- Sr₂Ni₃AuZn₄ (space group Amm2, No. 38): MACE-MPA-0 (machine-learned potential) transverse elastic wave velocity in the polycrystal 1.841 km/s, θD from the mean sound velocity 229.9 K
- CuAgZnSiSe₄ (space group I4̄, No. 82): PET-OMat-S (machine-learned potential) transverse elastic wave velocity in the polycrystal 2.067 km/s, θD from the mean sound velocity 241.5 K
- MgZn2Hg3Se4Te2 (space group Cm): PBEsol transverse elastic wave velocity in the polycrystal 1.607 km/s, θD from the mean sound velocity 177.3 K
- MgCd₂Zn₂Se₅ (space group Imm2, No. 44): PBEsol transverse elastic wave velocity in the polycrystal 1.943 km/s, θD from the mean sound velocity 221.3 K
- MgCu₂SiTe₃Se (space group Cm, No. 8): PBEsol transverse elastic wave velocity in the polycrystal 2.038 km/s, θD from the mean sound velocity 230.7 K
- InGaSb₂ (space group Cm, No. 8): PBEsol transverse elastic wave velocity in the polycrystal 2.080 km/s, θD from the mean sound velocity 218.5 K
- Sc4Au4CuAg3 (space group I4mm): PET-MAD-S 1.6 (machine-learned potential) transverse elastic wave velocity in the polycrystal 1.968 km/s, θD from the mean sound velocity 250.2 K
- GaAl₅N₆ (space group P31m, No. 157): PBEsol transverse elastic wave velocity in the polycrystal 5.570 km/s, θD from the mean sound velocity 838.1 K